Computed values

Task: estimate the transition-state theory on r²SCAN+rVV10 result for the reaction SiH2Cl2(g) → SiH2Cl* + Cl* (dissociative adsorption) at two neighbouring atoms of a step's edge (bare Si and bare Si) on otherwise H-covered Si(001)-2×1 with unrebonded SB steps (4.73 nm² cell) (remark: this method missed its lab check on barriers; a spin crossing wasn't calculated).
Answer: base-10 logarithm of the per-site rate (s⁻¹, per free site) of barrier crossing from the gas at 1 Torr and 400 °C 1.1, base-10 logarithm of the per-site rate (s⁻¹, per free site) of barrier crossing from the gas at 1 Torr and 600 °C 1.2, base-10 logarithm of the per-site rate (s⁻¹, per free site) of barrier crossing from the gas at 1 Torr and 800 °C 1.3, base-10 logarithm of the per-site rate (s⁻¹, per free site) of barrier crossing from the gas at 1 Torr and 1000 °C 1.4, log10 of the rate constant in s⁻¹ from the adsorbed state at 400 °C 9.7 and log10 of the rate constant in s⁻¹ from the adsorbed state at 600 °C 10.2

Q: What does LAK give for Au2 Ba1 Sn2 (P4/nmm, No. 129) (crystal structure from r2SCAN)?
A: The ballistic conductance per unit area across the (001) plane is 0.284 ×10¹⁵ S/m², the ballistic conductance per unit area across the (100) plane is 0.542 ×10¹⁵ S/m², the ballistic conductance per unit area across the (110) plane is 0.525 ×10¹⁵ S/m², the ballistic conductance per unit area across the (101) plane is 0.522 ×10¹⁵ S/m² and the ballistic conductance per unit area across the (111) plane is 0.513 ×10¹⁵ S/m².

Task: estimate the rev-vdW-DF2//r²SCAN+rVV10 result for the reaction Sr* + F* + Al(CH3)3(g) → Sr(CH3)* + AlF(CH3)2(g) at a top Sr atom (originally bonded to 7 F) on SrF2(111) (1.29 nm² cell) (remark: not checked against measurements).
Answer: energy of reaction for ligand uptake 1.05 eV

Task: estimate the ωB97M-V//r²SCAN+rVV10 result for the ligand transfer F* + NbCl5 → Cl* + NbFCl4, which hands Cl to a top Hf atom (originally bonded to 5 F and 1 O) on amorphous-phase HfO<sub>2</sub>, θ(F) = 6.7 nm⁻² (surface unit cell of 1.19 nm²) (remark: r2SCAN+rVV10 missed its lab check on barriers; a higher saddle may lie on the way; a lower path may exist; one patch of a glass that a learned potential made; the barrier may be largely the molecule's release from another site; the surface is metastable, as it has a lower form).
Answer: activation barrier relative to the adsorbed state 0.86 eV, relative energy of the transition state, with the separated reactants as zero -0.81 eV and reverse reaction barrier with the products still adsorbed 0.18 eV

Task: estimate the r²SCAN+rVV10 result for Cd:ZrO<sub>2</sub> in the antipolar Pbca phase, 9.38 cation% Cd, with compensating V_O on 4.69% of O sites (fully relaxed, single Zr<sub>29</sub>Cd<sub>3</sub>O<sub>61</sub> SQS) (remark: not checked against measurements; the polar phase is strongly distorted).
Answer: energy above the polar orthorhombic phase (Pca2_1) -26.2 meV per formula unit

Q: What does ωB97M(2)//PBE0-D3(BJ) give for the gas-phase reaction LaCp3 + H2O → LaCp2(OH) + CpH (remark: not checked against measurements)?
A: The ΔrH(298 K) is 58.0 kJ/mol.

Q: What does B3LYP-D4/C-PCM give for intermediate 2 of the SiH<sub>3</sub>-GeH<sub>3</sub> + HF<sub>2</sub>⁻ reaction in water (Si–Ge scission, cluster model of SiGe) (3 further explicit waters, etchant at 1 mol/L, associative path; at this point: with the bond broken and a new group on the center)?
A: The Si–Ge(leaving group) distance is 4.170 Å, the Si–F distance to the incoming group is 1.653 Å and the ∠(new ligand–central atom–leaving group) is 81 degrees.

Q: What does r²SCAN give for a nearest-neighbor Vac<sub>In</sub>–Vac<sub>O</sub> pair in cubic In<sub>2</sub>O<sub>3</sub> (charge state -1, at the In site coordinated by 6 O at 2.13–2.23 Å) (remark: such values missed their lab check)?
A: The initial-state O 1s ΔBE referenced to the defect-free host (1 atom, distance to defect center 2.4 Å, algebraic minimum over 2 nonequivalent sites at that distance) is -1.21 eV, the initial-state O 1s core-level binding energy shift relative to the pristine crystal for an atom 2.4 Å from the defect center (higher value of 2 inequivalent site types at that distance) is -0.86 eV, the O 1s initial-state CLS (binding-energy scale, perfect-crystal reference) of one atom at a distance of 2.8 Å from the defect centre is -1.29 eV, the O 1s initial-state CLS (binding-energy scale, perfect-crystal reference) of one atom at a distance of 3.0 Å from the defect centre is -1.34 eV, the O 1s initial-state CLS (binding-energy scale, perfect-crystal reference) of one atom at a distance of 3.3 Å from the defect centre is 0.34 eV and the initial-state O 1s ΔBE referenced to the defect-free host (1 atom, distance to defect center 3.5 Å, algebraic minimum over 2 nonequivalent sites at that distance) is -1.37 eV.